First-principles data

Within DFT (PBE), PdAuGa₂ (P2₁) is found to have a density of 11.22 g/cm³, an energy above competing phases of 62 meV/atom, a cohesive energy of 3.38 eV/atom and a states at Fermi level of 0.35 per eV per atom.
Within r2SCAN meta-GGA, RbNaAl₂Si₂ (P4/nmm) is found to have a density of 2.52 g/cm³, an energy above competing phases of 6 meV/atom, a cohesive energy of 3.18 eV/atom and a states at Fermi level of 0.15 per eV per atom.